{"formula": "Sn3Ge2Si", "sg": "P3m1", "case": "(11-20) surface, 6.4 Å film, hydrogen-capped", "xc": "DFT (PBEsol)", "slab thickness between the outermost non-H nuclei [Å]": 4.642, "smallest separation between two non-hydrogen atoms [Å]": 2.414}
{"formula": "C", "sg": "Fd-3m", "case": "(110) surface, 15.1 Å film, hydrogen-capped", "xc": "DFT (PBEsol)", "slab thickness between the outermost non-H nuclei [Å]": 13.78, "smallest separation between two non-hydrogen atoms [Å]": 1.519}
{"formula": "zinc blende Si0.5Ge0.5", "case": "(110) facet, H-passivated thin film, t = 15.7 Å", "xc": "DFT (PBEsol)", "slab thickness between the outermost non-H nuclei [Å]": 13.70, "smallest separation between two non-hydrogen atoms [Å]": 2.390}
{"formula": "Ge2Si", "sg": "C2/m", "case": "(100) facet, H-passivated thin film, t = 18.0 Å", "xc": "DFT (PBE)", "slab thickness between the outermost non-H nuclei [Å]": 15.97, "smallest separation between two non-hydrogen atoms [Å]": 2.367}
{"formula": "open-framework Si (Si24)", "sg": "Cmcm", "case": "(001) facet, H-passivated thin film, t = 19.0 Å", "xc": "DFT (PBEsol)", "slab thickness between the outermost non-H nuclei [Å]": 16.58, "smallest separation between two non-hydrogen atoms [Å]": 2.333}
{"formula": "Ge5Si", "sg": "Imm2", "case": "(010) facet, H-passivated thin film, t = 6.1 Å", "xc": "DFT (PBE)", "slab thickness between the outermost non-H nuclei [Å]": 3.935, "smallest separation between two non-hydrogen atoms [Å]": 2.414}
{"formula": "ordered Si0.5Sn0.5", "sg": "Pmma", "case": "(001) facet, H-passivated thin film, t = 18.3 Å", "xc": "r2SCAN meta-GGA", "slab thickness between the outermost non-H nuclei [Å]": 16.32, "smallest separation between two non-hydrogen atoms [Å]": 2.442}
{"formula": "Ge", "case": "(001) facet, H-passivated thin film, t = 14.4 Å", "xc": "DFT (PBE)", "slab thickness between the outermost non-H nuclei [Å]": 12.85, "smallest separation between two non-hydrogen atoms [Å]": 2.473}
{"formula": "SnGeSi", "sg": "P3m1", "case": "(11-20) surface, 4.2 Å film, hydrogen-capped", "xc": "r2SCAN meta-GGA", "slab thickness between the outermost non-H nuclei [Å]": 2.199, "smallest separation between two non-hydrogen atoms [Å]": 2.380}
{"formula": "ordered Sn0.5Ge0.5", "sg": "R-3m", "case": "(0001) facet, H-passivated thin film, t = 14.1 Å", "xc": "DFT (PBEsol)", "slab thickness between the outermost non-H nuclei [Å]": 11.18, "smallest separation between two non-hydrogen atoms [Å]": 2.455}
{"formula": "ordered Ge0.75Si0.25", "sg": "P3m1", "case": "(11-20) facet, H-passivated thin film, t = 8.0 Å", "xc": "DFT (PBE)", "slab thickness between the outermost non-H nuclei [Å]": 6.007, "smallest separation between two non-hydrogen atoms [Å]": 2.413}
{"formula": "wurtzite SiC", "case": "(10-10) facet, H-passivated thin film, t = 5.4 Å", "xc": "DFT (PBE)", "slab thickness between the outermost non-H nuclei [Å]": 3.532, "smallest separation between two non-hydrogen atoms [Å]": 1.884}